Computed values

Within PBEsol, hexagonal Ti3C2As (P6_3/mmc) (-2% biaxial strain in the (10-10) plane) is found to have a volume per atom of 11.6 Å3/atom.
monoclinic SrAu2ZnSn (C2) was studied in r2SCAN, where its D_calc equals 9.487 g/cm³, its nearest-neighbor distance averaged over all atoms equals 2.800 Å, its cell length a equals 6.345 Å, its cell parameter along the b axis equals 18.90 Å, its c equals 6.631 Å and its lattice angle β of the conventional cell equals 118.4 deg.